## 2×1 reconstruction of the clean Ge(001) surface, reaction AsH3(g) → AsH2* + H* (dissociative adsorption; AsH2 goes to the Ge atom and H to the Sn atom) at the two atoms of one dimer (bare Ge and bare Sn), cell cross-section 2.56 nm² parallel to the surface
rev-vdW-DF2//r2SCAN+rVV10 results
remark: r2SCAN+rVV10 missed its lab check on barriers
ΔE‡ (from the adsorbed state): 0.91 eV
transition-state energy relative to the separated reactants: 0.25 eV
reverse barrier height E_b,rev: 1.29 eV

## gaseous (3-dimethylaminopropyl)dimethylindium (InMe2(dmp)), C atom (bonded to 3 H and N; one of 2 alike), molecule in vacuo
RPBE ΔSCF on r2SCAN+rVV10 geometries results
remark: its lab check passed, but lacked some of these elements
C 1s core ionization energy (vacuum-level reference, calibrated using one measured peak): 291.56 eV
E_B(C 1s) − E_B(C 1s of C bonded to 4 H in gas-phase CH4): 0.72 eV

## Al-terminated RuAl(100) with one Ru atom 1.3 Å below the surface replaced by Nb
rev-vdW-DF2 results
height h of Nb above the top atoms of the bare surface: -1.47 angstrom
off-site relaxation distance of niobium: 0.21 angstrom
r(Nb–nearest Ru): 2.53 angstrom
r(Nb–nearest Al): 2.70 angstrom
Bader charge of the niobium atom: 0.44 e
largest host-lattice atomic displacement u_max: 0.30 angstrom

## a free-standing (001) film of 6 cation layers cut from polar orthorhombic (Pca21) HfO2, polar axis c, with 2 HF taken up on each face per 26 Å² cell, faces named by its polarization as cut
LDA on r2SCAN+rVV10 geometries results
remark: not checked against measurements
parent bulk phase energy with the monoclinic (P21/c) bulk set to zero: 48.6 meV per cation

## gaseous P(SH)3⁺, doublet, cation of: tris(sulfanyl)phosphine
ωB97X-D3(BJ) results
P partial atomic charge (Hirshfeld): 0.28 e
net Hirshfeld charge of each SH group: 0.24 e
Hirshfeld atomic spin population of phosphorus: 0.45
Hirshfeld spin population on each sulfanyl ligand: 0.19

## tetragonal polymorph of HfO2 (P42/nmc) with 6.25% of its cations replaced by Y, one cation plane normal to the polar phase's b axis being filled before the adjacent one is started, and 1.56% of its O sites left vacant to balance the charge, supercell of Hf30Y2O63, σ_ij = 0 for all components
PBEsol results
remark: the same calculation in r2SCAN+rVV10 missed its lab check; the tetragonal cell is distorted, and is tetragonal only on average
E − E_Pca2_1: 40.2 meV per formula unit

## Mo (Im-3m), interstitial He at the 1/2⟨111⟩ edge dislocation, Burgers vector 1/2⟨111⟩, line along ⟨112⟩, glide plane (110), one defect per 7.7 Å of line
RPBE on PBEsol geometries results
remark: the same calculation in r2SCAN missed its lab check in other metals
segregation energy to the dislocation, sign chosen so that positive means attraction: 2.23 eV

## gaseous AlMe(dmae), name: (2-dimethylaminoethoxo)(methyl)aluminium
ωB97M-V//ωB97X-D3(BJ) results
E(cation, optimized) − E(cation, neutral geometry): -1.15 eV
anion energy change on optimisation from the neutral molecule's geometry: -0.37 eV

## bare GaN(10-10), etch step HF(g) → F (on 1 Ga) + H (on 1 N) (HF splitting its H-F bond, starting over Ga and N), 0.99 nm² cell
r2SCAN+rVV10 results
HOMO level of the slab before the etch step (E_vac = 0): -5.88 eV
E_LUMO − E_vac of the slab before reaction: -3.96 eV
outward dipole moment of the cell with the products adsorbed, relative to the unreacted surface: -0.25 e Å

## interstitial O in amorphous In-Ga-Zn-O with an In:Ga:Zn atomic ratio of 1:4:1, at a site where it rests at charge 0 as a peroxide ion, with O bonded to In at 2.17 Å, In at 2.23 Å, and O bonded to Ga at 1.93 Å, Ga at 2.02 Å
HSE06 results
remark: a learned potential made the glass; not checked against measurements, and a related check on crystals missed; a single hole may be bound too weakly; one site in one model
(−/0) defect level below the bottom of the conduction band: 0.79 eV
(2−/−) defect level below the bottom of the conduction band: 1.44 eV
(−/0) defect level above the top of the valence band: 2.08 eV
(2−/−) defect level above the top of the valence band: 1.43 eV

## Be-doped rock-salt MgO (1 Be replacing Mg in 16 formula units), (111) film clamped to the lattice of NbN, space group Cm, pseudocubic axes a ≤ b ≤ c
r2SCAN+rVV10 results
remark: not checked against measurements
lattice constant a: 4.300 angstrom
lattice parameter b: 4.312 angstrom
lattice parameter c: 4.312 angstrom
formula unit volume V_fu: 19.91 Å3
maximum angular distortion of the unit cell from 90°: 2.9 degrees

## otherwise uncovered (110) surface of InP, reaction CH3* → CH3(g) (desorption of a radical) at a surface In atom, one P neighbor left uncapped, A_cell = 1.47 nm²
RPBE//r2SCAN+rVV10 results
remark: not checked against measurements
desorption energy (E_des): 0.73 eV